{"formula": "hydroxylated anatase TiO2(001) at a terminal OH coverage of 4.7 nm⁻²", "case": "surface Ti atom (bonded to 6 O; 1.5 Å below the adsorbate-free surface's top heavy atom) beside intact adsorbed SiCl4, coverage 0.78 per nm²", "xc": "HSE06 ΔSCF on r²SCAN+rVV10 geometries", "remark": "its lab check passed, but had no case like this; the real surface's full reconstruction is left out; less sure, as electrons probably drifted into a level that the hole pulls down; less sure for a transition metal in a compound", "Ti 2p3/2 core-level shift with respect to the substrate line [eV]": -0.19}
{"formula": "bare TiN(100) surface", "case": "surface Ti atom (bonded to H and 5 N; 0.1 Å below the adsorbate-free surface's top heavy atom; one of 2 alike) beside intact adsorbed SiH3Cl, coverage 0.86 per nm²", "xc": "PBEsol ΔSCF on r²SCAN+rVV10 geometries", "remark": "its lab check passed, but had no case like this; at best metastable, as a reacted form is lower", "Ti 2p3/2 core-level shift with respect to the substrate line [eV]": -0.03}